Simulation summary

Formula	Case	Theory	Remark	Result
reaction [Ru(H2O)6]³⁺ + NH3 ⇌ [Ru(NH3)(H2O)5]³⁺ + H2O in aqueous solution	-	r2SCAN-D4/SMD//B3LYP-D4 with 12 explicit outer waters	the same calculation in ωB97M-V/SMD missed its lab check; the method's mean absolute error on like measurements is 1.9 log units	log10 of the complex formation constant at 25 °C 10.0
[Cd(H2O)7]²⁺ + C5H7O2⁻ = [Cd(C5H7O2)(H2O)5]⁺ + 2 H2O (aqueous)	ligand, in any protonation state: acetylacetonate	LC-ωPBE-D3(BJ)/SMD//B3LYP-D4 with no outer waters	the same calculation in ωB97M-V/SMD missed its lab check; the method's mean absolute error on like measurements is 8.8 log units	log10 of the complex formation constant at 25 °C 9.8
[Ni(H2O)6]²⁺ + C2H3O3⁻ = [Ni(C2H3O3)(H2O)4]⁺ + 2 H2O (aqueous)	ligand, in any protonation state: glycolate	r2SCAN-D4/SMD//B3LYP-D4 with no outer waters	the same calculation in ωB97M-V/SMD missed its lab check; the method's mean absolute error on like measurements is 8.8 log units	log10 of the complex formation constant at 25 °C 7.1
the aqueous equilibrium [Fe(C3H4N2)(H2O)5]³⁺ + C3H4N2 ⇌ [Fe(C3H4N2)2(H2O)4]³⁺ + H2O	ligand, in any protonation state: imidazole	ωB97M-V/SMD//B3LYP-D4 with no outer waters	this method missed its lab check; the method's mean absolute error on like measurements is 8.1 log units	log10 of the complex formation constant at 25 °C 6.0; standard Gibbs free energy of reaction at 25 °C -34.1 kJ mol⁻¹
the aqueous equilibrium [Cu(H2O)4]⁺ + CO3²⁻ ⇌ [Cu(CO3)(H2O)2]⁻ + 2 H2O	ligand, in any protonation state: carbonate	ωB97M-V/C-PCM//B3LYP-D4 with no outer waters	the same calculation in ωB97M-V/SMD missed its lab check	log10 of the complex formation constant at 25 °C 18.2
reaction [Sn(H2O)5]²⁺ + C2O4²⁻ ⇌ [Sn(C2O4)(H2O)2] + 3 H2O in aqueous solution	ligand, in any protonation state: oxalate	ωB97M-V/SMD//B3LYP-D4 with no outer waters	this method missed its lab check; the method's mean absolute error on like measurements is 8.1 log units	log10 of the complex formation constant at 25 °C 21.3; standard Gibbs free energy of reaction at 25 °C -121.7 kJ mol⁻¹
the aqueous equilibrium [Ce(H2O)8]³⁺ + C4H4O6²⁻ ⇌ [Ce(C4H4O6)(H2O)6]⁺ + 2 H2O	ligand, in any protonation state: L-tartrate	ωB97M-V/C-PCM//B3LYP-D4 with no outer waters	the same calculation in ωB97M-V/SMD missed its lab check	log10 of the complex formation constant at 25 °C 21.2
aqueous equilibrium [In(H2O)6]³⁺ + C10H12N2O8⁴⁻ ⇌ [In(C10H12N2O8)(H2O)2]⁻ + 4 H2O	ligand, in any protonation state: ethylenediaminetetraacetate	ωB97M-V/SMD//B3LYP-D4 with no outer waters	this method missed its lab check; the method's mean absolute error on like measurements is 8.1 log units	log10 of the complex formation constant at 25 °C 61.1; standard Gibbs free energy of reaction at 25 °C -348.9 kJ mol⁻¹
the aqueous equilibrium [Y(H2O)8]³⁺ + H3SiO4⁻ ⇌ [Y(H3SiO4)(H2O)7]²⁺ + H2O	ligand, in any protonation state: silicate	ωB97M-V/SMD//B3LYP-D4 with no outer waters	this method missed its lab check; the method's mean absolute error on like measurements is 8.1 log units	log10 of the complex formation constant at 25 °C 11.9; standard Gibbs free energy of reaction at 25 °C -68.1 kJ mol⁻¹
substitution of C3H4N2 for H2O in aqueous [Hg(H2O)6]²⁺ to form [Hg(C3H4N2)(H2O)5]²⁺	ligand, in any protonation state: pyrazole	ωB97M-V/C-PCM//B3LYP-D4 with no outer waters	the same calculation in ωB97M-V/SMD missed its lab check	log10 of the complex formation constant at 25 °C 6.6
binding of F⁻ to [Mg(H2O)6]²⁺ in aqueous solution to form [MgF(H2O)5]⁺ and H2O	-	LC-ωPBE-D3(BJ)/SMD//B3LYP-D4 with no outer waters	the same calculation in ωB97M-V/SMD missed its lab check; the method's mean absolute error on like measurements is 8.8 log units	log10 of the complex formation constant at 25 °C 13.1
the aqueous equilibrium [Fe(C2H9N2)(OH)(H2O)4]³⁺ + C2H8N2 ⇌ [Fe(C2H8N2)2(H2O)2]³⁺ + 3 H2O	ligand, in any protonation state: ethylenediamine	r2SCAN-D4/SMD//B3LYP-D4 with no outer waters	the same calculation in ωB97M-V/SMD missed its lab check; the method's mean absolute error on like measurements is 8.8 log units	log10 of the complex formation constant at 25 °C 9.9
complex formation equilibrium [Ga(H2O)6]³⁺ + C4H4O5²⁻ ⇄ [Ga(C4H4O5)(H2O)3]⁺ + 3 H2O in aqueous medium	ligand, in any protonation state: L-malate	PBE0-D3(BJ)/SMD//B3LYP-D4 with 12 explicit outer waters	the same calculation in ωB97M-V/SMD missed its lab check; the method's mean absolute error on like measurements is 2.2 log units	log10 of the complex formation constant at 25 °C 9.9
reaction [Zn(H2O)6]²⁺ + C4H5NO4²⁻ ⇌ [Zn(C4H5NO4)(H2O)3] + 3 H2O in aqueous solution	ligand, in any protonation state: L-aspartate	r2SCAN-D4/SMD//B3LYP-D4 with 12 explicit outer waters	the same calculation in ωB97M-V/SMD missed its lab check; the method's mean absolute error on like measurements is 1.9 log units	log10 of the complex formation constant at 25 °C 10.4
the aqueous equilibrium [Cr(NH3)2(H2O)4]³⁺ + NH3 ⇌ [Cr(NH3)3(H2O)3]³⁺ + H2O	-	LC-ωPBE-D3(BJ)/SMD//B3LYP-D4 with no outer waters	the same calculation in ωB97M-V/SMD missed its lab check; the method's mean absolute error on like measurements is 8.8 log units	log10 of the complex formation constant at 25 °C 8.0
the aqueous equilibrium [Pd(H2O)4]²⁺ + C3H4N2 ⇌ [Pd(C3H4N2)(H2O)3]²⁺ + H2O	ligand, in any protonation state: pyrazole	ωB97M-V/C-PCM//B3LYP-D4 with no outer waters	the same calculation in ωB97M-V/SMD missed its lab check	log10 of the complex formation constant at 25 °C 12.1
complex formation equilibrium [Fe(H2O)6]³⁺ + C6H4O2²⁻ ⇄ [Fe(C6H4O2)(H2O)4]⁺ + 2 H2O in aqueous medium	ligand, in any protonation state: catecholate	LC-ωPBE-D3(BJ)/SMD//B3LYP-D4 with no outer waters	the same calculation in ωB97M-V/SMD missed its lab check; the method's mean absolute error on like measurements is 8.8 log units; a ligand is largely a radical, so the oxidation state is only formal	log10 of the complex formation constant at 25 °C 55.9
[Zn(HO2)2(H2O)3](aq) + HO2⁻(aq) ⇌ [Zn(HO2)3(H2O)2]⁻(aq) + H2O	ligand, in any protonation state: peroxide	ωB97M-V/SMD//B3LYP-D4 with 12 explicit outer waters	this method missed its lab check; the method's mean absolute error on like measurements is 1.8 log units	log10 of the complex formation constant at 25 °C -1.0; standard Gibbs free energy of reaction at 25 °C 5.6 kJ mol⁻¹
reaction of [Ni(H2O)6]²⁺ with C10H8N2 in water to give [Ni(C10H8N2)(H2O)4]²⁺ and 2 H2O	ligand, in any protonation state: 2,2′-bipyridine	r2SCAN-D4/SMD//B3LYP-D4 with 12 explicit outer waters	the same calculation in ωB97M-V/SMD missed its lab check; the method's mean absolute error on like measurements is 1.9 log units	log10 of the complex formation constant at 25 °C 11.2
aqueous-phase complex formation equilibrium [Fe(H2O)6]³⁺ + CHO2⁻ ⇄ [Fe(CH2O2)(OH)(H2O)4]²⁺ + H2O	ligand, in any protonation state: formate	ωB97M-V/SMD//B3LYP-D4 with no outer waters	this method missed its lab check; the method's mean absolute error on like measurements is 8.1 log units	log10 of the complex formation constant at 25 °C 12.3; standard Gibbs free energy of reaction at 25 °C -70.3 kJ mol⁻¹
conversion of aqueous [Cu(H2O)4]⁺ and NO3⁻ into dissolved [Cu(NO3)(H2O)3] plus H2O	ligand, in any protonation state: nitrate	r2SCAN-D4/SMD//B3LYP-D4 with no outer waters	the same calculation in ωB97M-V/SMD missed its lab check; the method's mean absolute error on like measurements is 8.8 log units	log10 of the complex formation constant at 25 °C 2.3
the aqueous equilibrium [V(H2O)6]³⁺ + Cl⁻ ⇌ [VCl(H2O)5]²⁺ + H2O	-	ωB97M-V/C-PCM//B3LYP-D4 with no outer waters	the same calculation in ωB97M-V/SMD missed its lab check	log10 of the complex formation constant at 25 °C 13.4
Ag(H2O)5+ + C3H4N2 = Ag(C3H4N2)(H2O)2+ + 3 H2O (in water)	ligand, in any protonation state: imidazole	PBE0-D3(BJ)/SMD//B3LYP-D4 with no outer waters	the same calculation in ωB97M-V/SMD missed its lab check; the method's mean absolute error on like measurements is 8.8 log units; a structure keeps a stray imaginary mode	log10 of the complex formation constant at 25 °C 7.2
the aqueous equilibrium [In(H2O)6]³⁺ + C5H7NO4²⁻ ⇌ [In(C5H7NO4)(H2O)3]⁺ + 3 H2O	ligand, in any protonation state: L-glutamate	ωB97M-V/C-PCM//B3LYP-D4 with no outer waters	the same calculation in ωB97M-V/SMD missed its lab check	log10 of the complex formation constant at 25 °C 43.9
substitution of NH3 for H2O in aqueous [Fe(NH3)5(H2O)]²⁺ to form [Fe(NH3)6]²⁺	-	ωB97M-V/C-PCM//B3LYP-D4 with no outer waters	the same calculation in ωB97M-V/SMD missed its lab check	log10 of the complex formation constant at 25 °C 0.8
reaction [Zn(H2O)6]²⁺ + C2H2O2S²⁻ ⇌ [Zn(C2H2O2S)(H2O)4] + 2 H2O in aqueous solution	ligand, in any protonation state: thioglycolate	r2SCAN-D4/SMD//B3LYP-D4 with no outer waters	the same calculation in ωB97M-V/SMD missed its lab check; the method's mean absolute error on like measurements is 8.8 log units	log10 of the complex formation constant at 25 °C 23.2
reaction [Bi(H2O)8]³⁺ + C3H4N2 ⇌ [Bi(C3H4N2)(H2O)7]³⁺ + H2O in aqueous solution	ligand, in any protonation state: imidazole	r2SCAN-D4/SMD//B3LYP-D4 with 12 explicit outer waters	the same calculation in ωB97M-V/SMD missed its lab check; the method's mean absolute error on like measurements is 1.9 log units	log10 of the complex formation constant at 25 °C 2.2
aqueous equilibrium [Cu(H2O)6]²⁺ + C2H4O7P2⁴⁻ ⇌ [Cu(C2H5O7P2)(OH)(H2O)2]²⁻ + 3 H2O	ligand, in any protonation state: 1-hydroxyethane-1,1-diphosphonate	r2SCAN-D4/SMD//B3LYP-D4 with no outer waters	the same calculation in ωB97M-V/SMD missed its lab check; the method's mean absolute error on like measurements is 8.8 log units	log10 of the complex formation constant at 25 °C 36.7
[Cu(H2O)6]²⁺ + H2PO4⁻ = [Cu(H2PO4)(H2O)4]⁺ + 2 H2O (aqueous)	ligand, in any protonation state: phosphate	r2SCAN-D4/SMD//B3LYP-D4 with 12 explicit outer waters	the same calculation in ωB97M-V/SMD missed its lab check; the method's mean absolute error on like measurements is 1.9 log units	log10 of the complex formation constant at 25 °C 0.6
[Sn(H2O)5]²⁺ + NO3⁻ = [Sn(NO3)(H2O)3]⁺ + 2 H2O (aqueous)	ligand, in any protonation state: nitrate	r2SCAN-D4/SMD//B3LYP-D4 with 12 explicit outer waters	the same calculation in ωB97M-V/SMD missed its lab check; the method's mean absolute error on like measurements is 1.9 log units	log10 of the complex formation constant at 25 °C -0.8
the aqueous equilibrium [Fe(H2O)6]³⁺ + C4H5NO4²⁻ ⇌ [Fe(C4H5NO4)(H2O)3]⁺ + 3 H2O	ligand, in any protonation state: iminodiacetate	ωB97M-V/SMD//B3LYP-D4 with 12 explicit outer waters	this method missed its lab check; the method's mean absolute error on like measurements is 1.8 log units; a structure keeps a stray imaginary mode	log10 of the complex formation constant at 25 °C 17.1; standard Gibbs free energy of reaction at 25 °C -97.6 kJ mol⁻¹
complex formation equilibrium [Ru(H2O)6]³⁺ + C5H7NO4²⁻ ⇄ [Ru(C5H8NO4)(OH)(H2O)3]⁺ + 2 H2O in aqueous medium	ligand, in any protonation state: L-glutamate	PBE0-D3(BJ)/SMD//B3LYP-D4 with 12 explicit outer waters	the same calculation in ωB97M-V/SMD missed its lab check; the method's mean absolute error on like measurements is 2.2 log units	log10 of the complex formation constant at 25 °C 20.5